Calculations on oxygen on a monolayer of Tc on Pt on Ru(0001) with PET-MAD (a learned potential) yield a O adsorption energy at 1/4 ML of -4.68 eV, a O adsorption energy from 1/4 to 1/2 ML of -4.28 eV, a O adsorption energy from 1/2 to 1 ML of -3.91 eV and a upright O vibration at 1/4 ML of 505 cm⁻¹.
With PET-MAD (a learned potential), we obtain for P hopping along Si²⁺-O-Si⁴⁺ at a Si(001)/SiO2 interface, model B (across 14: Si-O-Si 143°) a formation energy relative to the atom in crystalline Si of 3.46 eV and a migration barrier of 1.24 eV.
Calculations on a Σ11(113) grain boundary in W with B in hole 1 with PET-MAD (a learned potential) yield a segregation energy per defect of -3.59 eV and an excess volume of 0.367 Å.
With LDA (SIESTA, on a learned potential's structure, single-ζ), we obtain for Ru (21-30) GB (form 2) + tight-site vacancy a specific resistance of 1.235 fΩ m².
With the mean of r2SCAN and BEEF-vdW, we obtain for O_ads on Ru(0001) covered with one monolayer of Pt and then dosed with 30 L of O2 at 200 K an adsorption energy of the last O atoms of -0.368 eV and a mean O adsorption energy of -0.309 eV.
With LDA (CP2K, on a learned potential's structure, mesh ang: 20, transmission mesh ang: 65), we obtain for the Cu Σ11(332) grain boundary with C at interstitial site 1 and C substituted at the loose site a specific resistance of 0.5437 fΩ m².
With PET-MAD (a learned potential), we obtain for a Σ5(310) grain boundary in Co, second form, with its roomy atom taken out a segregation energy per defect of -2.27 eV, a boundary energy of 1.44 J/m² and an excess volume of 0.217 Å.
Calculations on In in a void of the film (site 2, with 2 Ti and 7 Si as neighbours) at a contact of amorphous Ti0.50Si0.50 on Si, sample 25 with r²SCAN yield a volume added by the dopant of 15.3 Å³, an energy left once the dopant is taken out of 0.052 eV and a volume change left once the dopant is taken out, in size of 1.1 Å³.
Calculations on a (10-11) ruthenium grain boundary modeled in a 4-fold cell containing O interstitials in voids 2 and 3 and a substitutional O atom on the compressed lattice site with r²SCAN yield a segregation energy per defect of -0.998 eV, a boundary energy of -0.338 J/m², an excess volume of 0.465 Å and a specific resistance of 0.6378 fΩ m².
Calculations on the O jump along Si(0)–Si(I)–O at the SiO2/Si(001) interface (structure A, entry 16, with a Si–Si distance of 2.34 Å and a Si–O–Si angle of 139°) with HSE06 yield a formation energy relative to the atom in crystalline Si of -0.373 eV and an energy change in the hop of 4.46 eV.
Calculations on Ge hopping along Ge(for Si⁰)-C(for Si¹⁺)-NH(for O) at a Si(110)/SiO2 interface, model A (entry 46: Si-Si 2.36 Å, Si-O-Si 146°) at +1.4% strain with PET-MAD (a learned potential) yield an energy change in the hop of -1.15 eV and a migration barrier of 1.02 eV.
Calculations on As for Si in plane 2 (site 3, with 2 Ti, 1 Ge and 3 Si as neighbours) at a contact of amorphous Ti0.62(Si,Ge)0.38 on Si0.5Ge0.5, sample 4 with HSE06 + spin-orbit coupling yield a segregation energy from the bulk of -0.375 eV and a shift of the electron barrier of -0.185 eV.
With PET-MAD (a learned potential), we obtain for a Σ3(112) Mo grain boundary co-doped with C at interstitial position 1 and S on the small-volume Mo site (2-fold cell) a segregation energy per defect of -0.876 eV, a boundary energy of -0.567 J/m² and an excess volume of 0.860 Å.
With a tunnelling model on r2SCAN (VASP, relaxed), we obtain for P for Si in plane 1 (site 1, with 2 Pt and 2 Si as neighbours) at a contact of amorphous Pt0.50Si0.50 on Si, sample 2 a log10 of the contact resistivity in Ω cm² of -8.93.
With a tunnelling model on HSE06 (VASP, unrelaxed), we obtain for P replacing Si in atomic layer 3 of the interface between amorphous Ti0.50(Si,Ge)0.50 and Si0.5Ge0.5 (site 1, coordinated to 1 Ge and 3 Si, wide sample 10) a log10 of the contact resistivity in Ω cm² of -9.06.
Calculations on sample 1 of the Si/amorphous Ti0.50Si0.50 junction with Si replaced by B at site 8 of the film (neighbour shell of 7 Ti and 1 Si) with a tunnelling model on r2SCAN (VASP, relaxed) yield a log10 of the contact resistivity in Ω cm² of -8.64.